Simulation summary

Compound & Symmetry & Method & Result \\
\hline
ZnWS4 & C2/c & rVV10 & G_H 12.39 GPa; E_Hill 33.20 GPa; Poisson's ratio ν_H in the Hill approximation 0.340 \\
Sc3Bi2AgSe8 & R3m, #160 & MACE-MPA-0 (machine-learned potential) & G_H 8.47 GPa; E_Hill 23.84 GPa; elastic stiffness coefficient c11 55.68 GPa; elastic stiffness coefficient c12 33.98 GPa; elastic stiffness coefficient c13 36.50 GPa; elastic stiffness coefficient c33 63.06 GPa \\
CaBi2O6 & P-31m, #162 & PBEsol & G_H 40.39 GPa; E_Hill 104.9 GPa; elastic stiffness coefficient c11 188.0 GPa; elastic stiffness coefficient c12 98.46 GPa; elastic stiffness coefficient c13 52.62 GPa \\
Ni4Mn3Cu & Fmm2 & PET-OMat-S (machine-learned potential) & G_H 60.01 GPa; E_Hill 151.4 GPa; maximum zone-centre vibrational frequency of the computational cell 310.0 cm^-1; Poisson's ratio ν_H in the Hill approximation 0.261; v_L (polycrystal) 4.780 km/s; transverse wave speed c_T in a polycrystalline solid 2.718 km/s \\
InGa3N4 & Cm, #8 & r2SCAN & G_H 91.89 GPa; E_Hill 235.1 GPa; maximum zone-centre vibrational frequency of the computational cell 680.6 cm^-1; ΔH_mix relative to InN (P63mc) and GaN (P63mc) 54.82 meV atom⁻¹; Poisson's ratio ν_H in the Hill approximation 0.279; Vickers hardness (empirical model) 13.88 GPa \\
CaMgRh2N2 & Fmmm, #69 & PET-MAD-S 1.6 (machine-learned potential) & G_H 56.00 GPa; E_Hill 148.5 GPa; maximum zone-centre vibrational frequency of the computational cell 864.5 cm^-1; ΔH_mix relative to CaRhN (P42/mmc) and MgRhN (P42/mmc) 3.276 meV atom⁻¹; Poisson's ratio ν_H in the Hill approximation 0.326; v_L (polycrystal) 6.135 km/s \\
Zr2AgAl & P4/mmm, #123 & PET-MAD-S 1.6 (machine-learned potential) & G_H 42.09 GPa; E_Hill 111.0 GPa; elastic stiffness coefficient c11 134.8 GPa; elastic stiffness coefficient c12 77.81 GPa; elastic stiffness coefficient c13 88.17 GPa; elastic stiffness coefficient c33 146.7 GPa \\
LaAuAl5 & P4/mmm & PET-OMAD-S (machine-learned potential) & G_H 43.01 GPa; E_Hill 109.9 GPa; elastic stiffness coefficient c11 149.6 GPa; elastic stiffness coefficient c12 38.39 GPa; elastic stiffness coefficient c13 56.42 GPa; elastic stiffness coefficient c33 140.1 GPa \\